First-principles data

Within DFT (LDA), monoclinic BiSe (space group P2_1/c) is found to have a transverse speed of sound in a polycrystal of 1.268 km/s and an elastic Debye temperature of 137.8 K.